{"formula": "bare Mo(110) slab", "case": "reaction MoCl5 → MoCl4* + Cl* at a full inhibitor layer of pinacolborane (bound by HBpin → BC6H12O2* + ½ H2; 2.6 per nm²), 1.54 nm² cell, gas at 10 Pa", "xc": "transition-state theory on r²SCAN+rVV10", "remark": "not checked against measurements; an unconfirmed saddle; each molecule is taken to wait as the bound ion; the adsorbed precursor is ionized, so this holds only at about one per cell; with estimated vibrations", "Arrhenius activation energy of the reaction from the adsorbed state (400 °C) [eV]": 1.55, "log10 of the prefactor of the reaction from the adsorbed state in s⁻¹ (400 °C)": 12.0, "log10 of the rate constant of the reaction from the adsorbed state in s⁻¹ (400 °C)": 0.4, "log10 of the forward rate per site in s⁻¹, ignoring the reverse reaction (400 °C)": 0.4}
{"formula": "bare W(110) slab", "case": "reaction Si2Cl6 → Si(SiCl3)Cl2* + Cl* at a full inhibitor layer of aniline (bound by aniline → C6H6N* + ½ H2; 2.0 per nm²), 1.48 nm² cell, gas at 10 Pa", "xc": "transition-state theory on r²SCAN+rVV10", "remark": "not checked against measurements; from a constrained structure, not a true saddle; other bonds change too; with estimated vibrations", "Arrhenius activation energy of the reaction from the adsorbed state (400 °C) [eV]": 0.14, "log10 of the prefactor of the reaction from the adsorbed state in s⁻¹ (400 °C)": 13.2, "log10 of the rate constant of the reaction from the adsorbed state in s⁻¹ (400 °C)": 12.1, "log10 of the reverse rate constant in s⁻¹ (400 °C)": 12.3, "log10 of the forward rate per site in s⁻¹, ignoring the reverse reaction (400 °C)": 4.1}
{"formula": "Cu2O(100) with 5.6 bridging OH per nm² (a model of copper's native oxide)", "case": "reaction Ru(EtCp)2 → C14H17Ru* + H* (by C-H scission, and then H2O leaves to the gas; Ru(EtCp)2 = bis(ethylcyclopentadienyl)ruthenium) at a full inhibitor layer of bis(dimethylamino)dimethylsilane (bound by SiMe2(NMe2)2 + H* → SiC4H12N* + C2H7N; 1.4 per nm²), 1.43 nm² cell, gas at 10 Pa", "xc": "transition-state theory on r²SCAN+rVV10", "remark": "not checked against measurements; with estimated vibrations", "Arrhenius activation energy of the reaction from the adsorbed state (250 °C) [eV]": 1.45, "log10 of the prefactor of the reaction from the adsorbed state in s⁻¹ (250 °C)": 13.0, "log10 of the rate constant of the reaction from the adsorbed state in s⁻¹ (250 °C)": -1.0, "log10 of the reverse rate constant in s⁻¹ (250 °C)": 10.4, "Arrhenius activation energy of desorption of the gaseous product (250 °C) [eV]": 0.62, "log10 of the prefactor of desorption of the gaseous product in s⁻¹ (250 °C)": 16.5}
{"formula": "a-SiO₂ with an OH site density of 4.1 sites/nm²", "case": "reaction Ru(chd)(CO)3 → Ru(chd)(CO)2* + CO (Ru(chd)(CO)3 = tricarbonyl(1,3-cyclohexadiene)ruthenium) at a full inhibitor layer of (dimethylamino)trimethylsilane (bound by SiMe3(NMe2) + H* → SiC3H9* + C2H7N; 2.8 per nm²), less one molecule per cell,, 1.45 nm² cell, gas at 10 Pa", "xc": "transition-state theory on rev-vdW-DF2//r²SCAN+rVV10", "remark": "not checked against measurements; one patch of a glass that a learned potential made; the slab has a lower form; with estimated vibrations", "Arrhenius activation energy of the reaction from the adsorbed state (250 °C) [eV]": 1.69, "log10 of the rate constant of the reaction from the adsorbed state in s⁻¹ (250 °C)": -2.4, "log10 of the reaction probability per collision (250 °C)": -16.1}
{"formula": "amorphous Al2O3 with 7.2 OH per nm², carrying the product of Ru(dmbd)(CO)3 → Ru(dmbd)(CO)2* + CO", "case": "reaction Ru(dmbd)(CO)2* + H2 → Ru(dmbd)(CO)2(H2) (which leaves the surface), 1.11 nm² cell, gas at 10 Pa", "xc": "transition-state theory on rev-vdW-DF2//r²SCAN+rVV10", "remark": "not checked against measurements; one patch of a glass that a learned potential made; the slab has a lower form", "Arrhenius activation energy of the reaction from the adsorbed state (250 °C) [eV]": 0.74, "log10 of the rate constant of the reaction from the adsorbed state in s⁻¹ (250 °C)": 4.7, "log10 of the reverse rate constant in s⁻¹ (250 °C)": 9.2, "log10 of the reaction probability per collision (250 °C)": -7.7}
{"formula": "bare Ru(0001) slab", "case": "reaction C4H10N* + H2O → BuNH2 + OH* at a full inhibitor layer of butylamine (bound by BuNH2 → C4H10N* + ½ H2; 2.5 per nm²), 1.57 nm² cell, gas at 10 Pa", "xc": "transition-state theory on rev-vdW-DF2//r²SCAN+rVV10", "remark": "r2SCAN+rVV10 missed its lab check on layers' densities and losses; a higher saddle may lie on the way", "Arrhenius activation energy of the reaction from the adsorbed state (250 °C) [eV]": 0.75, "log10 of the rate constant of the reaction from the adsorbed state in s⁻¹ (250 °C)": 4.0, "log10 of the reverse rate constant in s⁻¹ (250 °C)": 2.1, "log10 of the reaction probability per collision (250 °C)": -6.2}
{"formula": "a-TiO₂ with an OH site density of 4.1 sites/nm²", "case": "reaction C4H10O3P* + H2O → BuPO3H2 + OH* at a full inhibitor layer of butylphosphonic acid (bound by BuPO3H2 + OH* → PC4H10O3* + H2O; 3.4 per nm²), 1.46 nm² cell, gas at 10 Pa", "xc": "transition-state theory on rev-vdW-DF2//r²SCAN+rVV10", "remark": "r2SCAN+rVV10 missed its lab check on layers' densities and losses; an unconfirmed saddle; one patch of a glass that a learned potential made; the products lie above the transition state; the saddle covers only an earlier part of the step; the saddle covers only part of the step; the top comes before the co-reactant splits; with estimated vibrations", "Arrhenius activation energy of the reaction from the adsorbed state (250 °C) [eV]": 0.83, "log10 of the rate constant of the reaction from the adsorbed state in s⁻¹ (250 °C)": 6.7, "log10 of the reaction probability per collision (250 °C)": -14.9}
{"formula": "bare TiN(100)", "case": "reaction [C5H7O2]* + Hf(NMe2)4 → NMe2* + [C5H7O2]Hf(NMe2)3* (Hf(NMe2)4 = tetrakis(dimethylamido)hafnium) at a full inhibitor layer of acetylacetone (enol) (bound by Hacac → C5H7O2* + ½ H2; 3.4 per nm²), less one molecule per cell,, 1.78 nm² cell, gas at 10 Pa", "xc": "transition-state theory on r²SCAN+rVV10", "remark": "not checked against measurements; with estimated vibrations", "Arrhenius activation energy of the reaction from the adsorbed state (250 °C) [eV]": 1.31, "log10 of the prefactor of the reaction from the adsorbed state in s⁻¹ (250 °C)": 7.8, "log10 of the rate constant of the reaction from the adsorbed state in s⁻¹ (250 °C)": -4.8, "log10 of the forward rate per site in s⁻¹, ignoring the reverse reaction (250 °C)": -13.2}
{"formula": "bare tetragonal W2N(001), of the β-Mo2N type", "case": "reaction aniline → C6H6N* + H* (by C-H scission, on the surface's metal atoms), 1.46 nm² cell, gas at 10 Pa", "xc": "transition-state theory on r²SCAN+rVV10", "remark": "this method missed its lab check on sticking probabilities; the slab has a lower form", "Arrhenius activation energy of the reaction from the adsorbed state (250 °C) [eV]": 0.49, "log10 of the prefactor of the reaction from the adsorbed state in s⁻¹ (250 °C)": 12.4, "log10 of the rate constant of the reaction from the adsorbed state in s⁻¹ (250 °C)": 7.7, "log10 of the reverse rate constant in s⁻¹ (250 °C)": 4.4, "log10 of the reaction probability per collision (250 °C)": 0.0}
{"formula": "a-Si₃N₄ slab terminated by NH₂ (4.3 nm⁻²) and NH (4.3 nm⁻²)", "case": "reaction [C2H3O2]* + Mo(cht)(CO)3 → [C2H3O2]Mo(cht)(CO)2* + CO (Mo(cht)(CO)3 = tricarbonyl(cycloheptatriene)molybdenum) at a full inhibitor layer of acetic acid (bound by AcOH + NH2* → C2H3O2* + NH3; 4.3 per nm²), less one molecule per cell,, 1.16 nm² cell, gas at 10 Pa", "xc": "transition-state theory on ωB97M-V//r²SCAN+rVV10", "remark": "not checked against measurements; an unconfirmed saddle; its edge-sharing tetrahedra may be unusually reactive; one patch of a glass that a learned potential made; the slab has a lower form; with estimated vibrations", "Arrhenius activation energy of the reaction from the adsorbed state (250 °C) [eV]": 1.46, "log10 of the rate constant of the reaction from the adsorbed state in s⁻¹ (250 °C)": -1.4, "log10 of the reverse rate constant in s⁻¹ (250 °C)": 4.5, "log10 of the reaction probability per collision (250 °C)": -11.2}
{"formula": "amorphous WO₃ with 4.1 OH/nm² (model of the native oxide on W)", "case": "reaction O-H* + Ru(EtCp)2 → O-Ru(EtCp)* + EtCpH (Ru(EtCp)2 = bis(ethylcyclopentadienyl)ruthenium) at a full inhibitor layer of butylphosphonic acid (bound by BuPO3H2 + OH* → PC4H10O3* + H2O; 1.4 per nm²), 1.46 nm² cell, gas at 10 Pa", "xc": "transition-state theory on r²SCAN+rVV10", "remark": "not checked against measurements; an upper limit; from a constrained structure, not a true saddle; its electronic state is in doubt; one patch of a glass that a learned potential made; with estimated vibrations", "Arrhenius activation energy of the reaction from the adsorbed state (250 °C) [eV]": 1.27, "log10 of the prefactor of the reaction from the adsorbed state in s⁻¹ (250 °C)": 13.2, "log10 of the rate constant of the reaction from the adsorbed state in s⁻¹ (250 °C)": 0.9}
{"formula": "OH-terminated a-MoO₃ (4.1 OH/nm²) as a model for molybdenum native oxide", "case": "reaction O-H* + Ru(chd)(CO)3 → O-Ru(CO)3(chd·H)* (Ru(chd)(CO)3 = tricarbonyl(1,3-cyclohexadiene)ruthenium), 1.46 nm² cell, gas at 10 Pa", "xc": "transition-state theory on optB88-vdW//r²SCAN+rVV10", "remark": "r2SCAN+rVV10 missed its lab check on sticking probabilities; an electron probably moves on adsorption; one patch of a glass that a learned potential made; with estimated vibrations", "Arrhenius activation energy of the reaction from the adsorbed state (250 °C) [eV]": 0.97, "log10 of the rate constant of the reaction from the adsorbed state in s⁻¹ (250 °C)": 3.2, "log10 of the forward rate per site in s⁻¹, ignoring the reverse reaction (250 °C)": -0.1}
{"formula": "TiC(100) (clean surface)", "case": "reaction MoO2Cl2 → MoO2Cl* + Cl*, 1.21 nm² cell, gas at 10 Pa", "xc": "transition-state theory on optB88-vdW//r²SCAN+rVV10", "remark": "r2SCAN+rVV10 missed its lab check on sticking probabilities; the saddle may be that of another motion", "Arrhenius activation energy of the reaction from the adsorbed state (250 °C) [eV]": 1.05, "log10 of the rate constant of the reaction from the adsorbed state in s⁻¹ (250 °C)": 3.7, "log10 of the reverse rate constant in s⁻¹ (250 °C)": 10.9, "log10 of the forward rate per site in s⁻¹, ignoring the reverse reaction (250 °C)": 3.6}
{"formula": "bare Cu(111) slab", "case": "reaction Et2S → C4H9S* + H* (by C-H scission; Et2S = diethyl sulfide), 0.88 nm² cell, gas at 10 Pa", "xc": "transition-state theory on optB88-vdW//r²SCAN+rVV10", "remark": "r2SCAN+rVV10 missed its lab check on sticking probabilities", "Arrhenius activation energy of the reaction from the adsorbed state (250 °C) [eV]": 1.37, "log10 of the rate constant of the reaction from the adsorbed state in s⁻¹ (250 °C)": -0.3, "log10 of the reverse rate constant in s⁻¹ (250 °C)": 6.4, "log10 of the reaction probability per collision (250 °C)": -8.4}
{"formula": "amorphous HfO2 with 6.7 OH per nm²", "case": "reaction AsH3 → AsH2* + H* (with the H going to the surface's O), 1.19 nm² cell, gas at 10 Pa", "xc": "transition-state theory on r²SCAN+rVV10", "remark": "this method missed its lab check on sticking probabilities; one patch of a glass that a learned potential made; other bonds change too", "Arrhenius activation energy of the reaction from the adsorbed state (250 °C) [eV]": 0.68, "log10 of the prefactor of the reaction from the adsorbed state in s⁻¹ (250 °C)": 11.7, "log10 of the rate constant of the reaction from the adsorbed state in s⁻¹ (250 °C)": 5.2, "log10 of the reverse rate constant in s⁻¹ (250 °C)": 12.7, "log10 of the forward rate per site in s⁻¹, ignoring the reverse reaction (250 °C)": -1.1}
{"formula": "Cl-passivated Si(100)-2×1 with each dimer atom bonded to one Cl", "case": "reaction Cl* + AsH3 → AsH2* + HCl, 1.18 nm² cell, gas at 10 Pa", "xc": "transition-state theory on optB88-vdW//r²SCAN+rVV10", "remark": "r2SCAN+rVV10 missed its lab check on sticking probabilities", "Arrhenius activation energy of the reaction from the adsorbed state (250 °C) [eV]": 1.14, "log10 of the rate constant of the reaction from the adsorbed state in s⁻¹ (250 °C)": -0.4, "log10 of the reverse rate constant in s⁻¹ (250 °C)": 8.1, "log10 of the reaction probability per collision (250 °C)": -13.3}